Simulation summary

Compound & Theory & Nearest-neighbor distance from adsorbate W to surface W [angstrom] & d_min(Cl–W), adsorbate Cl to surface W [angstrom] & d_min(O–W), adsorbate O to surface W [angstrom] & Maximum W–Cl bond distance in the adsorbate [angstrom] & Length of the W–O bond in the adsorbed state [angstrom] \\
\hline
WOCl₃* on W(110) & rev-vdW-DF2 & 2.60 & 2.49 & 1.97 & 2.43 & 1.88 \\